When Mg diffusion along the Σ11 (113)[1-10] symmetric tilt grain boundary in fcc Ir is calculated with RPBE (remark: the same calculation in r2SCAN missed its lab check), the relative energy of substitutional Mg, referenced to the most stable Mg state there is 0.00 eV and the energy of substitutional Mg paired with an Ir-site vacancy, relative to the lowest-energy Mg state there is 0.88 eV.

We ran r2SCAN on the (Al(Mg)–B(Mg)) defect complex in MgO (magnesium oxide) (charge +2, atom: O with 1 B at 1.41 Å and 4 Mg at 2.17 to 2.25 Å, 1.4 Å from the defect) and found that its QTAIM atomic charge of O in the ground state is -1.66 e and its change in O Bader charge relative to the perfect crystal is 0.01 e.

We ran r2SCAN on a Zn atom (bonded to 4 O; 3.15 Å from the defect) at an O vacancy (charge +2; the missing O was bonded to 1 In and 2 Ga; nearest metals In at 2.2 Å, Ga at 2.4 Å, Ga at 2.8 Å, Ga at 2.9 Å and Zn at 3.0 Å) in amorphous In-Ga-Zn oxide (In:Ga:Zn = 1:3:2) (remark: such values missed their lab check; a learned potential made the glass) and found that its ⁶⁷Zn quadrupole coupling constant (C_Q) is 14.5 MHz and its ηQ is 0.52.

We ran r2SCAN on the (Ca(Al)–Ti(Al)) defect complex in AlN (aluminum nitride) (most stable geometry for each charge state) (remark: not checked against measurements) and found that its relaxation volume in charge state 0 is 14.8 Å³, its slope of the defect formation energy versus biaxial strain in the (001) plane (tensile positive) for charge state 0 is -374 meV/%, its minimum ∂E_form/∂ε over orientations, uniaxial tension along [100] with lateral relaxation, charge state 0 is -136 meV/% and its strain sensitivity of the defect formation energy under [100] uniaxial tensile stress, signed maximum over orientations (q = 0) is -129 meV/%.

When the (Be(C)–Be(C)) defect complex in C (carbon) (space group No. 227) (charge 0, spin 1, about C3v symmetry, nucleus: C with 3 C at 1.51 to 1.52 Å and 1 Be at 1.77 Å, with the most spin, mean of 3 alike) is calculated with r2SCAN on HSE06 geometries, the net spin within the atom's Voronoi cell is 0.259 electrons.

We ran r2SCAN on an O atom (bonded to 2 Ga and 1 Zn; 2.90 Å from the defect) at interstitial H (charge -1; as H on metal; nearest metals Ga at 1.6 Å, Ga at 2.5 Å, Zn at 2.7 Å, Ga at 2.8 Å and Zn at 3.0 Å) in amorphous ternary oxide containing gallium and zinc in a mole ratio of 1 to 1 (remark: not checked against measurements; a learned potential made the glass; usually not the lowest form at this charge; includes a lasting rearrangement of the glass; without the cell's charged background, about 0.2 eV higher per unit of positive charge; with the core hole its sign may differ) and found that its O 1s binding energy shift in the initial-state approximation, relative to the O mean in the pristine film is -0.18 eV and its initial-state O 1s core-level shift (CLS) from the same atom's binding energy in the pristine structure is 0.07 eV.

When Pca2₁ Hf0.5Zr0.5O2 with 3.12% Sr on cation sites, compensated by vacancies on 1.56% of O sites (coherent with the (001) plane of the polar phase at +3% biaxial strain, in its own most stable orientation, one SQS supercell (Zr16Hf15SrO63)) is calculated with PBEsol (remark: not checked against measurements), the pseudocubic lattice parameter, shortest axis is 4.953 Å, the second-longest pseudocubic lattice parameter is 5.191 Å and the pseudocubic long-axis length is 5.410 Å.

We ran LAK on r2SCAN geometries on a Ga atom (with a share of the trapped electrons; neighbours O at 1.84, 1.89 and 1.91 Å; nearest metal In at 2.85 Å; 1.7 Å from the defect) at an O vacancy (charge 0; the missing O was bonded to 1 In, 1 Ga and 1 Zn; nearest metals Ga at 1.7 Å, In at 1.8 Å, Zn at 1.9 Å, Ga at 3.7 Å and In at 4.0 Å) in amorphous multicomponent oxide with In, Ga and Zn cations in a mole ratio of 1:2:1 (remark: such values missed their lab check; a learned potential made the glass) and found that its ⁷¹Ga NMR quadrupolar coupling parameter C_Q is -15.0 MHz and its ηQ is 0.24.

When decohesion between adjacent (10-10) planes in Re (rhenium) (space group No. 194) (interlayer spacing 1.59 Å at the cleavage plane) is calculated with r2SCAN (remark: in r2SCAN the structure is unstable, or nearly so, even before it's strained), the rigid decohesion energy at an opening of 1.05 Å is 3.629 J m-2, the rigid decohesion energy at an opening of 1.4 Å is 4.581 J m-2, the rigid decohesion energy at an opening of 1.9 Å is 5.492 J m-2, the rigid decohesion energy at an opening of 2.6 Å is 6.122 J m-2, the rigid decohesion energy at an opening of 3.6 Å is 6.430 J m-2 and the ideal work of separation (rigid, fully separated) is 6.525 J m-2.

We ran PBEsol on HSE06 geometries on Mg on Si's site next to S on O's site in alpha-quartz SiO2 (space group P3221) (charge +1, spin 1/2, about C1 symmetry, nucleus: O with 2 Si at 1.61 to 1.64 Å, 3.01 Å from the atom with the most spin) (remark: this charge is never the stable one) and found that its Fermi contact hyperfine coupling a_iso of ¹⁷O is -14.8 MHz, its anisotropic part b of the ¹⁷O hyperfine interaction (A∥ = a_iso + 2b) is -2.41 MHz, its CQ(¹⁷O) is -5.49 MHz and its net spin within the atom's Voronoi cell is 0.018 electrons.

We ran ωB97M-V/C-PCM//B3LYP-D4 on the aqueous oxidation of the Si-Si bond of SiH-Si at a corner of a ten-atom cage cut from silicon and capped with H, as on a (111) face (a cluster model of silicon) by peracetic acid with HF (3 additional explicit water molecules, 1 M preassociated etchant, stepwise oxidation) (remark: this method missed its lab check) and found that its ΔG(separated reactants → reactant complex) at 25 °C is 35.9 kJ mol⁻¹, its Gibbs free energy of the intermediate (adduct) relative to the separated reactants at 25 °C is 119.1 kJ mol⁻¹, its Gibbs free energy of TS2 (Si–O formation, Si–Si and O–O cleavage, H transfer) relative to the separated reactants at 25 °C is 134.5 kJ mol⁻¹ and its ΔGPC relative to isolated reactants (T = 25 °C) is -441.6 kJ mol⁻¹.

We ran HSE06 on Sc on Hf's site next to W on Hf's site in monoclinic HfO2 (space group P21/c) (charge -1, spin 1, about C1 symmetry, nucleus: Sc with 7 O at 2.07 to 2.35 Å, part of the defect, 3.25 Å from the atom with the most spin) (remark: transition-metal guests' couplings missed their lab check) and found that its a_iso(⁴⁵Sc) is 3.61 MHz and its b(⁴⁵Sc) (where A∥ = a + 2b) is 0.60 MHz.

We ran RPBE//r2SCAN+rVV10 on the reaction 1/2 H2(g) → H(surface) on initially bare Co(0001), after adsorbing 19.0 H per nm² (0.63 nm² cell) (remark: r2SCAN+rVV10 missed its lab check) and found that its ΔEr averaged over coverage from 0 to this value is -0.30 eV and its mean ΔE_rxn from 14.3 nm⁻² up to this coverage is -0.21 eV.

We ran r2SCAN+rVV10 on monoclinic (P21/c) HfO2 with Ca on 3.12% of the cation sites and Mo on 3.12% of the cation sites (stress-free, one quasi-random Hf30CaMoO64 cell) (remark: not checked against measurements) and found that its E − E_Pca2_1 is -38.1 meV per formula unit.

When an In atom (neighbours O at 2.05, 2.07, 2.09, 2.24 and 2.47 Å; nearest metal In at 3.13 Å) in amorphous ternary oxide containing indium and zinc in a mole ratio of 5 to 1 (quenched, defect-free, sample ID 7) is calculated with r2SCAN ΔSCF (remark: not checked against measurements; a learned potential made the glass), the EB(In 3d) − ⟨EB(In 3d, defect-free film)⟩ is 0.28 eV.

We ran DD-PBE0 on HSE06 geometries on Mn(i) in Ge (germanium) (at the measured lattice, charge +1, spin 2, about C3v symmetry, nucleus: Mn with 10 Ge at 2.46 to 2.89 Å, part of the defect and with the most spin) (remark: transition-metal guests' couplings missed their lab check; the orbital term is left out, and may be large) and found that its isotropic part of the manganese-55 hyperfine interaction is -87.3 MHz and its dipolar part T of the ⁵⁵Mn hyperfine interaction (A∥ = a_iso + 2T) is -16.0 MHz.

We ran harmonic transition-state theory on rev-vdW-DF2 on the reaction NiCp(NO)* → Ni(NO)* + (Cp)* on Ni/Si-terminated NiSi(111) precovered with 4.3 I per nm² (surface cell area 1.16 nm²) (remark: this method missed its lab check on clean surfaces' barriers; the saddle has no imaginary mode on a rigid slab; the layer rearranges into a higher form than its reference, and a lower one may exist; DFT didn't follow the whole path; the saddle is mainly another motion than the bond's breaking; may be too fast, as any rise to the separated fragments isn't counted; further bonds break past the saddle) and found that its log10(reaction probability per collision from the gas) at 300 °C, site blocking by the layer ignored is -1.7.

We ran HSE06-D3(BJ)//r2SCAN+rVV10 on the etch reaction 1/2 Cu2O(s) + HCl(g) + 2 CO(g) → CuCl(CO)2(g) + 0.5 H2O(g) of bulk Cu2O (space group Pn-3m) (remark: only r2SCAN+rVV10 has a lab check's verdict) and found that its net reaction energy per atom removed is -0.58 eV.

When the (Al(La)–Ge(La)) defect complex in A-type lanthanum oxide (charge 0, spin 1/2, about C1 symmetry, nucleus: O with 5 La at 2.46 to 2.87 Å, 2.96 Å from the atom with the most spin) is calculated with PBEsol on HSE06 geometries (remark: this charge is never the stable one), the Fermi contact hyperfine coupling a_iso of ¹⁷O is -15.1 MHz, the anisotropic part b of the ¹⁷O hyperfine interaction (A∥ = a_iso + 2b) is -8.13 MHz, the CQ(¹⁷O) is 0.79 MHz and the net spin within the atom's Voronoi cell is 0.061 electrons.

We ran LAK on r2SCAN geometries on an O atom (neighbours Ga at 1.84 Å (which has 4 O), Ga at 1.87 Å (4 O), Ga at 1.88 Å (4 O); 2.55 Å from the defect) at an O vacancy (charge 0; the missing O was bonded to 3 Ga; nearest metals Ga at 1.4 Å, Ga at 1.7 Å, Ga at 2.4 Å, Ga at 3.5 Å and In at 3.6 Å) in amorphous multicomponent oxide with In, Ga and Zn cations in a mole ratio of 1:4:1 (remark: such values missed their lab check; a learned potential made the glass) and found that its ¹⁷O quadrupolar coupling constant C_Q is 5.28 MHz and its ηQ is 0.30.

When Ag(Zn) in MgZnSe2 (space group No. 115) (ordered structure, atoms exchanged with the bulk elements) is calculated with HSE06 (remark: not checked against measurements), the energy of defect formation with the Fermi level at the gap centre is 1.82 eV, the most stable charge state with the Fermi level at midgap is -1 e, the E_form at the VBM (q = 0) is 2.58 eV and the E_form at the VBM (q = -1) is 3.29 eV.

When In(P) in InP (indium phosphide) (total spin moment of 2 μB in the 0 charge state and 1 μB in the -1 charge state) is calculated with DD-r2SCAN, the mass-weighted structural difference ΔQ = (Σ mi ΔR_i²)^½ between charge states 0 and -1 is 3.14 amu^½ Å and the maximum ionic displacement between the 0 and -1 charge states is 0.15 Å.

When the reaction N-H* + SiH2Cl2 → N-SiH2Cl* + HCl (first ligand exchange) on β-Si3N4 (0001) surface with NH2 and NH densities of 6.0 and 6.0 nm⁻², respectively (1.50 nm² surface cell) is calculated with RPBE//r2SCAN+rVV10 (remark: r2SCAN+rVV10 missed its lab check on barriers; the saddle may be that of another motion), the activation barrier, largest rise from a minimum to a saddle is 0.64 eV.

When an O atom (bonded to 2 Si at 1.59 to 1.62 Å with an angle of 143°; 3.4 Å from the defect's centre; 1.0 Å into the amorphous SiO2 from the interface) at interstitial H (charge +1; 2.3 Å into the amorphous SiO2 from the interface) in a stack of a-Al2O3/a-SiO2 stack is calculated with PBEsol ΔSCF on HSE06 geometries (remark: atoms' shifts narrowly missed their lab check; one small model of the interface; includes a wider rearrangement of the stack), the O 1s CLS vs. the same atom with the defect absent is 0.41 eV, the initial-state part of the defect-induced O 1s BE shift (same atom, with vs. without the defect) is 0.41 eV and the O 1s chemical shift due to final-state effects, relative to the same atom in the defect-free system is 0.00 eV.

We ran binary-encounter-Bethe (BEB) theory on G0W0 levels//ωB97X-D3(BJ) on gaseous Si(O)HBr (name: bromohydridooxosilicon) (remark: not checked against measurements) and found that its total electron ionization cross section at 12 eV is 0.0889 Å², its total electron ionization cross section at 15 eV is 1.18 Å², its total electron ionization cross section at 20 eV is 3.30 Å², its total electron ionization cross section at 30 eV is 6.16 Å², its total electron ionization cross section at 50 eV is 8.41 Å² and its total electron ionization cross section at 70 eV is 8.82 Å².

We ran PBE0-D3(BJ)/SMD//B3LYP-D4 with no outer waters and a literature proton hydration energy on the [Ru(HO2)2(H2O)4]²⁺/[Ru(HO2)2(H2O)4]⁺ couple in aqueous solution (ligand, in any protonation state: peroxide) (remark: the same calculation in ωB97M-V/SMD missed its lab check; the method's mean absolute error on like measurements is 0.38 V; a ligand is largely a radical, so the oxidation state is only formal) and found that its standard half-cell reduction potential versus SHE is 1.27 V.

When an In atom (bonded to 6 O at 2.12 to 2.57 Å) in amorphous In-Ga oxide (In:Ga = 1:5) (defect-free, quenched sample 7) is calculated with r2SCAN with semicore states (remark: such values missed their lab check, which had only other elements; a learned potential made the glass), the ¹¹⁵In NMR quadrupolar coupling parameter C_Q is 247 MHz.

When N trapped at a vacancy of Al in Ti2AlC (space group P63/mmc) (N next to 2 Al and 2 Ti, including the vacancy's formation, N taken from N2 gas, removed Al referred to the pure element) is calculated with PBEsol on rescaled r2SCAN geometries (remark: not checked against measurements), the E_sol (no ZPE) is 1.49 eV and the impurity solution energy after r2SCAN zero-point correction is 1.49 eV.

We ran r2SCAN+rVV10 on the reaction O-H* + TiCl4 → O-TiCl3* + HCl (first ligand exchange) on GaAs(110) passivated with OH on Ga and H on As, one on each top-layer atom (1.35 nm² surface cell) and found that its transition-state interatomic distance of the H–Cl bond made in the reaction is 1.50 Å, its transition-state interatomic distance of the Ti–O bond made in the reaction is 1.81 Å, its R(O-H) in the transition-state geometry, bond broken is 1.28 Å, its R(Ti-Cl) in the transition-state geometry, bond broken is 2.91 Å and its lower bound on the imaginary vibrational wavenumber of the transition state is 685 1/cm.

When gaseous Mo(allyl)2 (name: bis(allyl)molybdenum) is calculated with binary-encounter-Bethe (BEB) theory on G0W0 levels//ωB97X-D3(BJ) (remark: not checked against measurements; a ground state's spin is unsure), the peak value of the total electron ionisation cross-section Q_ion is 24.7 Å² and the electron energy at which the ionization cross section peaks is 66 eV.

When the decomposition of AlH(CH3)2* to Al(CH3)2* + H* over Al/Co-terminated CoAl(110) in the presence of coadsorbed CH3 (6.6 nm⁻²) (surface cell area 0.91 nm²) is calculated with optB88-vdW//rev-vdW-DF2 (remark: the same calculation in rev-vdW-DF2 missed its lab check on clean surfaces' barriers; the layer rearranges into a higher form than its reference, and a lower one may exist), the reaction barrier measured from the adsorbed reactant is 0.12 eV.

We ran LDA on tetragonal (P42/nmc) Hf0.5Zr0.5O2 with Tm on 12.5% of the cation sites and compensating vacancies on 3.12% of the O sites (stress-free, one quasi-random Hf14Zr14Tm4O62 cell) (remark: not checked against measurements) and found that its average ion-clamped dielectric constant ε∞ is 5.25.